DFT results

Si dangling bond (backed by two Si and one Ge) with N in place of the Si near the interface of HfO2/SiO2 on Si0.5Ge0.5(001) strained to Si, interface 1 (upper (001) face of Si0.5Ge0.5 under SiO2), 0.6 Å into Si0.5Ge0.5
functional: r2SCAN
remark: one site in one model; not checked against measurements
passivation reaction energy (negative if exothermic) exchanging atoms with N2 molecules and Si (Fermi level at mid-gap of Si0.5Ge0.5): -0.07 eV

SiO2 on Si0.75Ge0.25(001) with the in-plane lattice parameter of the Si0.75Ge0.25 fixed to that of Si, Si dangling bond (backed by two Si and one Ge, a model of the Pb1 centre) with N in place of the Si near the interface, located in Si0.75Ge0.25, interface 1 at a distance of 1.0 Å
functional: r2SCAN
remark: one site in one model; not checked against measurements
passivation reaction energy (negative if exothermic) exchanging atoms with N2 molecules and Si (Fermi level at mid-gap of Si0.75Ge0.25): -1.52 eV